Crystal	Space group	System	Functional	Result
InAl5	C2/m	+3% uniaxial strain along [001]	DFT (PBE)	longest Al–neighbour distance in the first coordination sphere 3.112 Å; strain averaged over the two transverse directions -1.489 %
AlIn2As2Sb	Imm2	-	DFT (r2SCAN)	longest Al–neighbour distance in the first coordination sphere 2.655 Å